Simulation summary

ωB97X-D3(BJ) predicts that gaseous CF3 (name: trifluoromethyl radical) has a distance from the carbon centre to a ligand fluorine atom of 1.320 Å and a F-C-F bond angle of 111 deg.